When Mo substituting for W in WSi2O6 in C2/c (1 in 4) is calculated with OFR2, the calculated largest Eg near the Fermi energy is 1.495 eV and the calculated energy gap between occupied and unoccupied states is 0.283 eV.
When the C3 Nb2 Ta1 (100) surface in P4/nmm (6.3 Å thin film) is calculated with DFT (r2SCAN), the surface formation energy is 3.31 J m-2.